DFT results

At the r²SCAN+rVV10 level, the (100) facet of cubic Mn2NbSn (space group Fm-3m) shows a surface energy of 1.75 J m⁻².
At the r2SCAN level, the (14-1) facet of monoclinic Ag3F8 (space group P2_1/c) shows a surface energy of 0.29 J m⁻².